Simulation summary

ZrHfO4 (#11), (010) face, film thickness 3.4 Å; PBEsol; mean distance to the nearest neighbour 1.957 Å; distance between the film's outermost nuclei 2.520 Å; shortest distance between two atoms 1.918 Å
hcp Ti, (11-20) face, film thickness 7.2 Å; PBEsol (remark: doubtful); density of states within about 0.2 eV of the Fermi level 1.084 states/eV per atom
Ti2VC3 (Immm); MS2; density of states within about 0.4 eV of the Fermi level 0.298 states/eV per atom
Hf4PtS8TeSe, nanosheet; r2SCAN+rVV10; ionization energy 5.31 eV
Ga2NP (#31), (100) face, film thickness 7.0 Å; HSE06; calculated band gap 2.95 eV
TaNbAl6 (#12), (010) face, film thickness 5.7 Å; SevenNet-0 (machine-learned potential); surface energy 1.51 J/m²
WMoTe4 (Pmn21), sheet, 1 layer; PBE (remark: doubtful: it includes the strain energy of another functional's geometry); formation energy -0.13 eV per atom
ZrTiC2 (R-3m), neutral O interstitial, 28-atom cell; PBE; density of states within about 0.4 eV of the Fermi level 0.187 states/eV per atom